First-principles data

We ran r²SCAN+U on BiVO5P in P-1, no. 2 (at 300 K) and found that its lattice thermal conductivity (a) is 5.2 W/(m K), its lattice thermal conductivity (b) is 5.5 W/(m K) and its lattice thermal conductivity (c) is 5.3 W/(m K). When Ir2FeSr6O12 in C2/m, no. 12 (at 300 K) is calculated with r²SCAN+U (remark: metallic, and in good metals electrons carry most of the heat; the lattice part leaves out scattering by electrons, so may be too high), the lattice thermal conductivity (a) is 2.4 W/(m K), the lattice thermal conductivity (b) is 3.2 W/(m K) and the lattice thermal conductivity (c) is 2.8 W/(m K).